First-principles data

| compound | symmetry | method | atomic volume [Å^3/atom] |
|---|---|---|---|
| monoclinic TaVGe<sub>2</sub>Si<sub>2</sub> | Cm | DFT-PBE | 14.9 |